First-principles data

Calculations on Cu3PS4 [Pmn2_1] with HSE yield a computed least direct gap of 2.35 eV.